Computed values

Task: estimate the HSE result for La2Y2O5(O2) (space group P-3m1).
Answer: calculated bandgap energy 4.76 eV

Task: estimate the GGA-PBEsol result for C15 HfV<sub>2</sub>.
Answer: modulus of rigidity 4 GPa and Young modulus 13 GPa

Task: estimate the r²SCAN+rVV10 with HSE06 band edges result for the TmTl(100)/CaTiO<sub>3</sub>(010) contact, coincidence cell 4 (remark: this method failed a lab check: a barrier's change between two metals on one substrate; 4f levels left out).
Answer: Φ<sub>Bn</sub> 0.105 eV and Φ<sub>Bp</sub> 3.82 eV

Task: estimate the r²SCAN+rVV10 result for Fm-3m HoAs(100) on Pm-3m ScF3(110), fit 2 (remark: this method failed a lab check: work of separation).
Answer: ideal work of separation 1.05 J/m2

Q: What does r²SCAN+rVV10 give for CaTe(100) deposited on Ca<sub>4</sub>Sb<sub>2</sub>O(001)?
A: The ideal work of separation is 1.03 J/m2, the minimum interfacial distance is 3.05 Å and the interface dipole Δ is 0.280 eV.

Q: What does r²SCAN+rVV10 with HSE06 band edges give for ML ZrNCl contacted by MoSi<sub>2</sub>(110) (remark: this method failed a lab check: a barrier's change between two contacts, against spectra)?
A: The Φ<sub>Bn</sub> is 0.139 eV and the Φ<sub>Bp</sub> is 2.74 eV.

Task: estimate the r²SCAN+rVV10 result for V(110) on top of MgO(001) (rock salt structure) (remark: this method failed a lab check: a work of adhesion's change between two substrates).
Answer: ideal work of separation 1.14 J/m2, adhesion work (no more than twice the surface energy of the metal) 1.14 J/m2 and contact angle 128 deg

Q: What does r²SCAN+rVV10 with HSE06 band edges give for CaZrO<sub>3</sub>(001) on a CdTe(110) substrate?
A: The valence band offset E<sub>v</sub>(CaZrO<sub>3</sub>) − E<sub>v</sub>(CdTe) is -2.44 eV and the conduction band offset E<sub>c</sub>(CaZrO<sub>3</sub>) − E<sub>c</sub>(CdTe) is 1.90 eV.

Task: estimate the r²SCAN+rVV10 with HSE06 band edges result for the Lu(10-10)/cubic ZnS(100) contact (remark: this method failed a lab check: a barrier's change between two metals on one substrate).
Answer: Φ<sub>Bn</sub> 1.39 eV and Φ<sub>Bp</sub> 2.02 eV

Task: estimate the r²SCAN+rVV10 result for KTaO<sub>3</sub>(110) deposited on InN(11-20).
Answer: ideal work of separation 1.27 J/m2, minimum interfacial distance 2.09 Å and interface dipole Δ 0.316 eV

Task: estimate the r²SCAN result for bismuth cadmium oxide (Bi<sub>2</sub>Cd<sub>2</sub>O<sub>7</sub>) (space group Fd-3m, No. 227).
Answer: modulus of rigidity 63 GPa and Young modulus 164 GPa

Task: estimate the r²SCAN+rVV10 with HSE06 band edges result for P63/mmc Ru(10-10) on Fd-3m ZnGa2O4(100) (remark: this method failed a lab check: a barrier's change between two metals on one substrate).
Answer: Φ<sub>Bn</sub> 0.663 eV and Φ<sub>Bp</sub> 3.76 eV

Q: What does r²SCAN give for scandium magnesium oxide (Sc<sub>3</sub>MgO) (space group P3m1, No. 156)?
A: The volume is 18.9 Å³ per atom.

Task: estimate the r²SCAN+rVV10 result for La<sub>2</sub>NBr (space group R-3m, No. 166) (partner: Al(001)).
Answer: r2SCAN+rVV10 work of adhesion W<sub>ad</sub> with Al(001) 2.21 J/m2

Task: estimate the r²SCAN+rVV10 result for Fm-3m ScN(100) on R-3m NaScO2(10-14).
Answer: ideal work of separation 2.41 J/m2, minimum interfacial distance 2.17 Å and interface dipole Δ 1.05 eV

Q: What does r²SCAN+rVV10 give for Ti<sub>5</sub>Si<sub>4</sub>(101) deposited on BAs(110), coincidence cell 2?
A: The minimum interfacial distance is 1.96 Å and the interface dipole Δ is -0.465 eV.